When an unsupported 6-cation-layer HfO2 (-111) slab cleaved from the monoclinic P21/c phase (2 Hf replaced by Al in the middle of the film, with 1 O vacancy, per 44 Å² cell, no adsorbates) is calculated with r2SCAN on r2SCAN+rVV10 geometries (remark: not checked against measurements), the solution energy (taking up corundum and giving off monoclinic HfO2) is 1.524 eV per Al and the magnitude of the change on doping in the vacuum-level step is 0.06 eV.